At the harmonic transition-state theory on rev-vdW-DF2 level, the reaction HCl* → Cl* + H* on Ru/Si-terminated CsCl-type RuSi(110) precovered with 8.2 Cl per nm² (0.97 nm² cell) (remark: this method missed its lab check on clean surfaces' barriers; the layer has a lower arrangement that the search missed; the surface itself rearranges; the layer rearranges into a higher form than its reference, and a lower one may exist; the search may have missed a lower arrangement of the layer) shows a decadic logarithm of the reactive sticking coefficient at 300 °C in the absence of blocking by the layer of -5.5.

At the G0W0@ωB97X-D3(BJ)//ωB97X-D3(BJ) level, gaseous Sb(OMe)2 (name: dimethoxoantimony) (remark: not checked against measurements) shows a binding energy of occupied level 1, counted from the highest, with levels of like energy grouped of 7.8 eV, a binding energy of occupied level 2, counted from the highest, with levels of like energy grouped of 10.0 eV, a binding energy of occupied level 3, counted from the highest, with levels of like energy grouped of 10.5 eV, a binding energy of occupied level 4, counted from the highest, with levels of like energy grouped of 10.6 eV, a binding energy of occupied level 5, counted from the highest, with levels of like energy grouped of 11.2 eV and a binding energy of occupied level 6, counted from the highest, with levels of like energy grouped of 11.3 eV.

At the r2SCAN level, a Ti–Si defect pair (Ti_In–Si_In) in bixbyite indium sesquioxide in Ia3̄ (charge +2, C1 symmetry, local vibrational mode: the 2nd highest of 5 found about its light atoms, mainly a stretch of O-Si) shows a squared amplitude of the normalised mass-weighted eigenvector on one O atom at a distance of 1.69 Å from the defect Si of 0.52, a fraction of the mode's kinetic energy localized on the defect's Si atom of 0.30, a squared amplitude of the normalised mass-weighted eigenvector on one O atom at a distance of 1.70 Å from the defect Si of 0.03, a mode KE fraction on one nearby O of 0.03 and an angle between ⟨111⟩ and the displacement of the defect Si atom of 26 °.

According to CCSD(T) with measured sublimation enthalpies, the reaction Ir(C2H4)2Cp(g) + 5/2 CH3OH(g) → Ir(s) + 9/2 C2H4(g) + 5/2 HCHO(g) has a ΔH(298 K) of reaction of 2.60 eV.

At the r2SCAN+rVV10 level, an interstitial C atom (Cᵢ) in B1 lead monoselenide shows a Bader charge on C for defect charge state q = +4 of -0.50 e, a Bader charge on C for defect charge state q = +2 of -0.61 e, a Bader charge on C for defect charge state q = +1 of -0.82 e and a Bader charge on C for defect charge state q = -1 of -1.01 e.

At the PBEsol on HSE06 geometries level, an N vacancy (charge +3; 6.1 Å into the Al0.25Ga0.75N from the interface at the Ga face (0001) of GaN; nearest its centre are Al at 2.4 Å, Ga at 2.4 Å and Ga at 2.4 Å) in a stack of pseudomorphic Al0.25Ga0.75N on GaN(0001) (remark: atoms' shifts narrowly missed their lab check; one small model of the interface; the alloy is an ordered stand-in) shows an initial-state Al 2p binding energy shift due to the defect, for a single atom 2.4 Å from the defect centre of 1.70 eV, a mean initial-state Ga 2p core-electron binding energy shift (ΔCEBE) induced by the defect on 2 atoms lying 2.4 Å from its centre of 1.93 eV, an initial-state Ga 2p binding energy shift due to the defect, for a single atom 2.5 Å from the defect centre of 1.71 eV, an initial-state ΔBE(N 1s) due to the defect (avg. of 2 atoms, lower ΔBE of 2 site types 3.1 Å from defect center) of 1.16 eV, a defect-induced N 1s core-level binding energy shift (initial-state approximation, single atom at 3.1 Å from the defect centre, higher-valued of 2 groups there) of 1.26 eV and an initial-state Ga 2p binding energy shift due to the defect, for a single atom 3.2 Å from the defect centre of 1.18 eV.

According to HSE06 ΔSCF on r2SCAN+rVV10 geometries, a surface Zr atom (bonded to 7 O, and to F of the adsorbate; 1.4 Å below the adsorbate-free surface's top heavy atom) beside reacted CF2 (split into CF (on O and Zr) and F (on Zr)) on bare monoclinic ZrO2(-111) (coverage 0.75 per nm²) (remark: its lab check passed, but had no case like this; other products may be lower; less sure for a transition metal in a compound) has a Zr 3d5/2 core-level shift with respect to the substrate line of -0.24 eV.

According to DD-r2SCAN, C on Ge's site next to In on Ge's site in diamond-cubic Ge in Fd-3m (in its lowest form at each charge) has a minimum principal component of the elastic dipole tensor, charge state -1, Fermi level at the valence band maximum (positive for expansion) of -7.9 eV, an intermediate principal value of the elastic dipole tensor (positive = expansive) for charge state -1, Fermi level at the VBM of -7.9 eV and a largest principal value of the elastic dipole tensor in charge state -1 with the Fermi level at the VBM (positive for lattice expansion) of -6.1 eV.

According to r2SCAN ΔSCF on r2SCAN+rVV10 geometries, a Si atom (bonded to N and 3 C) of intact adsorbed SiMe3(NMe2) on amorphous Ta2O5 with 4.7 OH per nm² (coverage 0.79 per nm²) (remark: its lab check passed, but had no case like this; one small patch, and a learned potential made the glass; the surface is metastable, as it has a lower form; at best metastable, as a reacted form is lower) has a Si 2p3/2 BE (vs. E_vac of the adsorbate-free surface, one-point calibration to experiment) of 105.24 eV.

According to HSE06 ΔSCF on r2SCAN+rVV10 geometries, a surface Zn atom (bonded to 3 O, and to C of the adsorbate; 1.0 Å below the adsorbate-free surface's top heavy atom) beside reacted AlEt3 (split into C4H10Al (on O) and C2H5 (on Zn)) on (0001)-oriented wurtzite-phase ZnO, surface-hydroxylated to 5.6 bridging OH groups/nm² (coverage 0.92 per nm²) (remark: its lab check passed, but had no case like this; the slab has an unscreened polarization field; the slab's own field lowers the top's lines by roughly 0.2 eV against the substrate's; its calibration, in a metal, may not carry over; other products may be lower) has a Zn 2p3/2 BE (vs. E_vac of the adsorbate-free surface, one-point calibration to experiment) of 1023.70 eV.

At the r2SCAN on HSE06 geometries level, a B–Al defect pair (B_Si–Al_Si) in sinoite (disilicon dinitride oxide) (charge -1, spin 1/2, about C1 symmetry, nucleus: N with 3 Si at 1.72 to 1.74 Å, 2.85 Å from the atom with the most spin) (remark: in a test radical the isotropic part was over 25% off the all-electron value) shows an isotropic hyperfine parameter A_iso of ¹⁴N of 4.89 MHz and a ¹⁴N anisotropic hyperfine constant b (A∥ = a + 2b) of 1.91 MHz.

According to r2SCAN+rVV10, an interstitial F atom (Fᵢ) in Bi₃SbTe₆ in R3̄m (an ordered alloy) has a shortest F–Bi separation, defect charge +1 of 2.24 Å.